First-principles data

When the (100) surface of Ti4CO5 (C2/m) (18.3 Å film) is calculated with LDA+U, the DOS within ~0.2 eV of EF is 0.331 states/eV per atom.